{"compound": "monoclinic PtIr3Ge4", "space_group": "Pm", "method": "PET-OMat-S (machine-learned potential)", "lowest zone-centre optic mode frequency (negative when imaginary) [cm^-1]": 66.06}
{"compound": "4H-germanium", "method": "PET-OMat-S (machine-learned potential)", "lowest zone-centre optic mode frequency (negative when imaginary) [cm^-1]": 47.14}
{"compound": "rhombohedral KYO2", "space_group": "R-3m", "method": "PET-OMat-S (machine-learned potential)", "lowest zone-centre optic mode frequency (negative when imaginary) [cm^-1]": 99.36}
{"compound": "orthorhombic Ga2PAs", "space_group": "Pmn21", "system": "ε_biax = +2% in the (001) plane, all other strains zero", "method": "MACE-MPA-0 (machine-learned potential)", "lowest zone-centre optic mode frequency (negative when imaginary) [cm^-1]": 75.48}
{"compound": "germanium selenide", "system": "2D slab, under an in-plane biaxial strain of +3%", "method": "PET-OMat-S (machine-learned potential)", "lowest zone-centre optic mode frequency (negative when imaginary) [cm^-1]": 69.55}
{"compound": "trigonal PtCu5", "space_group": "P-3m1", "method": "MACE-MPA-0 (machine-learned potential)", "lowest zone-centre optic mode frequency (negative when imaginary) [cm^-1]": 47.46}
{"compound": "monoclinic Ga5AlN6", "space_group": "Cm", "method": "GFN1-xTB (tight binding)", "lowest zone-centre optic mode frequency (negative when imaginary) [cm^-1]": 86.51}
{"compound": "rhombohedral sodium bismuth sulfide", "space_group": "R-3m", "method": "DFT (PBEsol)", "lowest zone-centre optic mode frequency (negative when imaginary) [cm^-1]": 92.05}
{"compound": "Pb2HfTiO6", "space_group": "Pmm2", "system": "-0.5% biaxial strain in the (001) plane", "method": "DFT (PBEsol)", "lowest zone-centre optic mode frequency (negative when imaginary) [cm^-1]": 19.72}
{"compound": "Cu3Au-type Pt3In", "method": "DFT (PBE)", "lowest zone-centre optic mode frequency (negative when imaginary) [cm^-1]": 93.91}
{"compound": "orthorhombic Sn15C", "space_group": "Amm2", "method": "SevenNet-0 (machine-learned potential)", "lowest zone-centre optic mode frequency (negative when imaginary) [cm^-1]": 11.45}
{"compound": "rutile hafnium oxide", "space_group": "P42/mnm", "method": "PET-OMat-S (machine-learned potential)", "lowest zone-centre optic mode frequency (negative when imaginary) [cm^-1]": 94.29}